{"compound": "rhombohedral AlCu3Pt", "space_group": "R3m", "system": "neutral Pt-on-Al antisite (PtAl), supercell size: 35 atoms", "method": "DFT-r2SCAN", "average outward displacement of the defect's nearest neighbors [angstrom]": 0.021, "largest host-atom relaxation distance [angstrom]": 0.083}